Computed values

- Ge4Te3S, sheet: PBE alloy formation energy referenced to the corresponding GeS and GeTe sheets 14.79 meV/atom